Within r²SCAN+rVV10 with HSE06 band edges, Pm-3m LuMg(100) deposited on C2/m Ca3V2O8(201) (remark: this method failed a lab check: a barrier's change between two metals on one substrate) is found to have an electron barrier of 0.58 eV and a hole barrier of 4.43 eV.
Within r²SCAN with HSE06 band edges, Si(100) contacted by LaSe (remark: this method failed its lab check) is found to have an electron barrier of 0.66 eV and a hole barrier of 0.46 eV.